Computed values

* WSn3O6 in C2/c, #15, carriers: holes: HSE06 smallest eigenvalue of the HSE06 hole effective mass tensor 1.32 m_0, HSE06 hole effective mass along the heaviest direction 2.55 m_0, assured DOS mass m_d* for holes from HSE06 3.19 m_0, valence-band N_v*K* at the HSE06 level 2.2, assured hole Fermi surface complexity factor (HSE06) 2.2, smallest HSE06 direct gap between the top two valence bands near the band edge 0.04 eV
* ZnHg2Se3 in Cc, #9: HSE06 calculated minimum direct band gap 0.58 eV
* AuYGe in P63mc, #186: r2SCAN shear modulus G 48 GPa, modulus of elasticity 125 GPa
* Ni6MgSc12 in Im-3, #204: r2SCAN, from the optical spectrum intraband plasma frequency 1.55 eV
* Pt6B in C2/c, #15: r2SCAN theoretical density 19.50 g cm⁻³, signed distance to the hull of all other phases (positive above) 40 meV atom⁻¹, crystal binding energy relative to isolated atoms 5.85 eV/atom, total density of states (TDOS) at E_F 0.96 per eV per atom
* BeLi2I4(100) slab in Pnma, #62: r2SCAN+rVV10 ionisation energy 6.79 eV
* K2Te in Fm-3m: HSE06 calculated VBM–CBM gap 2.92 eV
* nitrogen in R-3c, #167: r2SCAN+D4 net magnetization 0.00 Bohr magnetons per atom